Calculations on SnGeSi2O8 (space group #143) with rSCAN (remark: doubtful: it includes the strain energy of another functional's geometry) yield an energy of formation of -2.31 eV/atom.